{"formula": "HfZrZnIn", "sg": "I4/mmm", "case": "5 GPa", "xc": "r²SCAN", "atomic volume [Å³/atom]": 19.0}
{"formula": "Ta3AlB8", "sg": "P6/mmm", "xc": "r²SCAN", "atomic volume [Å³/atom]": 9.0}
{"formula": "VSSe", "sg": "P63mc", "xc": "DFT-LDA", "remark": "doubtful", "atomic volume [Å³/atom]": 17.0}
{"formula": "ordered Zr0.5Ti0.5MoS4", "sg": "Cm", "xc": "rVV10", "bulk modulus B0 [GPa]": 51}
{"formula": "Zr2AgAl", "sg": "P4/mmm", "xc": "GGA-PBEsol", "atomic volume [Å³/atom]": 18.8}
{"formula": "MnPd2", "sg": "Immm", "xc": "GGA-PBEsol", "remark": "not the ground state", "average DOS within approximately ±0.2 eV of the Fermi level [states/eV per atom]": 0.817, "⟨vF⟩ [10⁵ m/s]": 3.844, "DOS spin polarization near EF [%]": 7.72, "Voigt–Reuss–Hill shear modulus [GPa]": 46.07, "polycrystalline Young's modulus (Hill) [GPa]": 125.8, "largest local spin magnetic moment μ_spin [Bohr magnetons]": 3.857, "lab value": "MnPd2 (orthorhombic, Pnma): ordered moment 4 μB (powder, for Mn, sample with 32 at% Mn, neutron diffraction)"}
{"formula": "NbW2MoSi8", "sg": "Cmmm", "xc": "PET-OMat-S (machine-learned potential)", "remark": "without LO-TO splitting", "highest Γ-point phonon frequency [1/cm]": 419}
{"formula": "3R-MoSe2", "case": "+0.5% strain applied along the [1-100] axis", "xc": "PET-MAD-S 1.6+D3(BJ) (machine-learned potential)", "atomic volume [Å³/atom]": 20.6}
{"formula": "TiAgCo4", "sg": "F-43m", "xc": "r²SCAN", "remark": "doubtful", "calculated Eg [eV]": 0.00}
{"formula": "Ti3PtB4", "sg": "Pmmm", "xc": "GGA-PBEsol", "remark": "without LO-TO splitting", "highest Γ-point phonon frequency [1/cm]": 886}
{"formula": "ordered Zn0.75Cd0.25S0.25Se0.25Te0.5", "sg": "Cm", "xc": "GGA-PBEsol", "mh* (harmonic average over directions) [m0]": 0.189, "Voigt–Reuss–Hill shear modulus [GPa]": 23.02, "polycrystalline Young's modulus (Hill) [GPa]": 60.73, "maximum zone-centre phonon frequency ω_max of the modelled cell [1/cm]": 284.5, "enthalpy of mixing ΔH_mix from the I-42m end members Cd4SSeTe2 and Zn4SSeTe2 [meV per atom]": 5.444, "Poisson's ratio (Hill)": 0.319}
{"formula": "BaSrSbCl", "sg": "R3m", "xc": "GGA-PBEsol", "remark": "without LO-TO splitting", "highest Γ-point phonon frequency [1/cm]": 130}
{"formula": "YNbO4", "sg": "I41/amd", "case": "using the YVO4 cell parameters", "xc": "GGA-PBEsol", "lowest zone-center optical phonon frequency (negative if imaginary) [1/cm]": -92.54, "⟨ε∞⟩": 4.215, "direction-averaged n(0)": 2.053, "birefringence n∥ − n⊥ relative to the optic axis": 0.149}
{"formula": "ordered Sc0.25Al0.75N", "sg": "Amm2", "case": "-1.6% strain applied along the [010] axis", "xc": "r²SCAN", "atomic volume [Å³/atom]": 11.3}
{"formula": "ordered In0.5Ga0.5Sb0.25As0.75", "sg": "R3m", "xc": "r2SCAN+D4", "calculated Eg [eV]": 0.00}
{"formula": "CrB-type NiB", "case": "-4.5% strain applied along the [010] axis", "xc": "MACE-MPA-0 (machine-learned potential)", "remark": "without LO-TO splitting", "highest Γ-point phonon frequency [1/cm]": 737}